Task: estimate the DFT (r2SCAN) result for Mg replacing Ru (Mg_Ru) in WC-type ruthenium monoboride (1 of 18 replaced).
Answer: density of states within about 0.4 eV of the Fermi energy 0.289 states/eV per atom

Task: estimate the hybrid DFT (HSE06) result for trigonal HfRhGe (P31m).
Answer: density of states within about 0.4 eV of the Fermi energy 0.411 states/eV per atom

Task: estimate the hybrid DFT (HSE06) result for RhPdNi2Ge2 (P4mm).
Answer: density of states within about 0.4 eV of the Fermi energy 0.287 states/eV per atom

Q: What does DFT (PBEsol) give for a neutral Cr-site vacancy (V_Cr) in cubic CrCo7 (Fm-3m) (32-atom simulation cell) (remark: doubtful)?
A: The density of states within about 0.4 eV of the Fermi energy is 1.343 states/eV per atom, the DOS spin polarization near E_F is -41.89 %, the net spin magnetic moment per cell is 33.43 Bohr magnetons and the maximum atom-resolved spin moment is 1.701 Bohr magnetons.

Task: estimate the optPBE-vdW result for Bi replacing Y (Bi_Y) (site 1 of 2) in monoclinic Y6SiS5 (C2/m) (1 of 18 replaced).
Answer: density of states within about 0.4 eV of the Fermi energy 0.352 states/eV per atom

Task: estimate the hybrid DFT (HSE06) result for Cd substituting for Mg in MgScPt (P31m) (1 in 9).
Answer: density of states within about 0.4 eV of the Fermi energy 0.566 states/eV per atom

Task: estimate the AM05 result for Co replacing Cu (Co_Cu) in cubic RhNiCuZn (F-43m) (1 of 8 replaced).
Answer: density of states within about 0.4 eV of the Fermi energy 1.167 states/eV per atom, DOS spin polarization near E_F -28.93 %, net spin magnetic moment per cell 6.841 Bohr magnetons and maximum atom-resolved spin moment 2.073 Bohr magnetons

Q: What does hybrid DFT (HSE06) give for C replacing O (C_O) (5-fold site) in güggenite (MgCu2O3) (8.33% C doping) (remark: doubtful: the average over energy may be far from the value at the Fermi level itself, and can even change the other way)?
A: The density of states within about 0.4 eV of the Fermi energy is 0.139 states/eV per atom.

Task: estimate the vdW-DF result for orthorhombic HfNbN2 (Pbcm).
Answer: density of states within about 0.4 eV of the Fermi energy 0.311 states/eV per atom

Q: What does hybrid DFT (HSE06) give for Nb replacing Ta (Nb_Ta) in tetragonal Ba3Ta2O7 (I4/mmm) (25% Nb doping)?
A: The density of states within about 0.4 eV of the Fermi energy is 0.209 states/eV per atom.

Task: estimate the HSE06+D3(BJ) result for In replacing Ta (In_Ta) (next to 6 S) in triclinic TaWS3Se (P1) (1 of 4 replaced) (remark: doubtful: the cells may differ in a second way, such as a distortion that only some of them made, so their differences needn't come from the stated change).
Answer: density of states within about 0.4 eV of the Fermi energy 0.237 states/eV per atom

Q: What does DFT (r2SCAN) give for a neutral H interstitial in Sn2Ge5C (Pm) (32-atom cell)?
A: The density of states within about 0.4 eV of the Fermi energy is 0.167 states/eV per atom.

Task: estimate the DFT (r2SCAN) result for As replacing Te (As_Te) in tetragonal Pd2MnTe4 (I41/amd) (1 of 16 replaced).
Answer: density of states within about 0.4 eV of the Fermi energy 0.614 states/eV per atom, DOS spin polarization near E_F -15.86 %, net spin magnetic moment per cell 14.82 Bohr magnetons and maximum atom-resolved spin moment 4.181 Bohr magnetons

Task: estimate the r2SCAN+SOC result for Bi replacing Ge (Bi_Ge) in L12 Ni3Ge (1 of 8 replaced).
Answer: density of states within about 0.4 eV of the Fermi energy 0.624 states/eV per atom

Task: estimate the hybrid DFT (HSE06) result for Ni substituting for Fe (next to 8 Co and 6 Fe) in Fe6Co5Pt (P-3m1) (1 in 18).
Answer: density of states within about 0.4 eV of the Fermi energy 0.256 states/eV per atom, DOS spin polarization near E_F -20.18 %, net spin magnetic moment per cell 88.41 Bohr magnetons and maximum atom-resolved spin moment 3.554 Bohr magnetons

Task: estimate the DFT (PBEsol) result for a neutral Hf-site vacancy (V_Hf) in hexagonal BaHfAs2 (P63/mmc) (32-atom simulation cell).
Answer: density of states within about 0.4 eV of the Fermi energy 0.362 states/eV per atom

Task: estimate the DFT-LDA result for Si substituting for Al in UAl3 (Pm-3m) (1 in 24) (remark: not the ground state).
Answer: density of states within about 0.4 eV of the Fermi energy 1.598 states/eV per atom, DOS spin polarization near E_F 33.59 % and maximum atom-resolved spin moment 1.487 Bohr magnetons

Q: What does HISS give for P replacing B (P_B) in AlB2-type chromium diboride (25% P doping)?
A: The density of states within about 0.4 eV of the Fermi energy is 0.126 states/eV per atom, the DOS spin polarization near E_F is -27.87 %, the net spin magnetic moment per cell is 6.008 Bohr magnetons and the maximum atom-resolved spin moment is 3.239 Bohr magnetons.

Task: estimate the DFT (r2SCAN) result for Hf replacing Sc (Hf_Sc) (6-fold site) in rhombohedral Sc8C3NS3 (R-3m) (1 of 16 replaced).
Answer: density of states within about 0.4 eV of the Fermi energy 0.314 states/eV per atom

Q: What does DFT (PBEsol) give for S replacing N (S_N) (site 5 of 6) in trigonal Hf3Zr2TaN6 (P3m1) (1 of 24 replaced)?
A: The density of states within about 0.4 eV of the Fermi energy is 0.283 states/eV per atom.

Q: What does DFT (PBEsol) give for vanadium replacing Si in tetragonal iron disilicide (FeSi2) (P4/mmm) (1 of 16 replaced)?
A: The density of states within about 0.4 eV of the Fermi energy is 0.529 states/eV per atom.

Task: estimate the DFT (r2SCAN) result for trigonal Y2ZnGa3 (P3m1).
Answer: density of states within about 0.4 eV of the Fermi energy 0.444 states/eV per atom

Task: estimate the DFT (PBEsol) result for Mn replacing Fe (Mn_Fe) in cubic MgHfFe4 (F-43m) (1 of 16 replaced).
Answer: density of states within about 0.4 eV of the Fermi energy 0.877 states/eV per atom, DOS spin polarization near E_F 4.31 %, net spin magnetic moment per cell 21.14 Bohr magnetons and maximum atom-resolved spin moment 1.635 Bohr magnetons

Task: estimate the r2SCAN+SOC result for Ag substituting for V in A15 V3Au (Pm-3n) (1 in 24).
Answer: density of states within about 0.4 eV of the Fermi energy 1.213 states/eV per atom

Task: estimate the hybrid DFT (HSE06) result for a neutral C vacancy (site 4 of 5) in Ti3TaWC5 (R3m) (40-atom cell).
Answer: density of states within about 0.4 eV of the Fermi energy 0.210 states/eV per atom

Task: estimate the DFT (r2SCAN) result for tetragonal ordered In0.5Ga0.5S (I4/mcm).
Answer: density of states within about 0.4 eV of the Fermi energy 0.093 states/eV per atom

Task: estimate the DFT (r2SCAN) result for neutral antisite Ir on the Pd sublattice (Ir_Pd) (site 1 of 2) in tetragonal IrPd3 (I4/mmm) (32-atom simulation cell).
Answer: density of states within about 0.4 eV of the Fermi energy 1.342 states/eV per atom

Task: estimate the DFT (PBEsol) result for a neutral O interstitial in VGe2 (I4/mmm) (27-atom cell).
Answer: density of states within about 0.4 eV of the Fermi energy 0.475 states/eV per atom

Q: What does hybrid DFT (HSE06) give for neutral antisite Hf on the Ta sublattice (Hf_Ta) (site 1 of 2) in monoclinic HfZr3Ta2N6 (Cm) (36-atom simulation cell)?
A: The density of states within about 0.4 eV of the Fermi energy is 0.266 states/eV per atom.

Task: estimate the vdW-DF2 result for tetragonal Mg2Sc2Cu (I4/mmm) (remark: doubtful: the average over energy may be far from the value at the Fermi level itself, and can even change the other way).
Answer: density of states within about 0.4 eV of the Fermi energy 0.959 states/eV per atom

Task: estimate the DFT (PBEsol) result for a neutral Y vacancy in YNi4Sb2 (P42/mnm) (28-atom cell).
Answer: density of states within about 0.4 eV of the Fermi energy 0.842 states/eV per atom

Q: What does DFT (PBEsol) give for a neutral Cr-site vacancy (V_Cr) (next to 3 Cr, 5 Mo and 6 W) in trigonal WMoCr (P3m1) (36-atom simulation cell)?
A: The density of states within about 0.4 eV of the Fermi energy is 0.642 states/eV per atom.